We ran Meep, on r²SCAN with the gap of HSE06 on Sc3ZrCoRh3SbTe3 (#8) (gap: HSE06, wavelength: 450, period: 100, width: 30, height: 150) and found that its ER of the wire-grid polarizer (WGP) at 450 nm is 30.2 dB and its TM transmittance of the wire-grid polarizer at 450 nm is 72 %.